First-principles data

| Crystal | Space group | Case | Functional | V/N [Å^3/atom] |
|---|---|---|---|---|
| CaPdAlSi2 | I-4m2 | (100) biaxial strain, ε = +2.4% | r²SCAN+SOC | 18.1 |